{"formula": "reaction cyclo[C(C(C)(CH))CHCHC(CH2)CHCH]* → cyclo[C(CC)CHCHC(CH2)CHCH]* + CH* on Ru(0001)", "xc": "harmonic transition-state theory on optB88-vdW//rev-vdW-DF2", "remark": "the same calculation in rev-vdW-DF2 missed its lab check on barriers", "log10 of the forward rate constant in s⁻¹ (200 °C)": 4.1, "log10 of the forward rate constant in s⁻¹ (300 °C)": 5.8, "log10 of the forward rate constant in s⁻¹ (400 °C)": 6.9, "log10 of the backward rate constant in s⁻¹ (300 °C, per site at unit coverages)": 3.0}
{"formula": "surface step MoO2F2* + B* → MoO2F* + BF* on the (110) face of molybdenum", "xc": "harmonic transition-state theory on r2SCAN+rVV10//rev-vdW-DF2", "remark": "the same calculation in rev-vdW-DF2 missed its lab check on barriers; the barrier may be too low, as DFT didn't follow the whole path; a lower minimum lies just before the saddle", "log10 of the forward rate constant in s⁻¹ (200 °C, per site at unit coverages)": 7.3, "log10 of the forward rate constant in s⁻¹ (300 °C, per site at unit coverages)": 8.2, "log10 of the forward rate constant in s⁻¹ (400 °C, per site at unit coverages)": 8.9}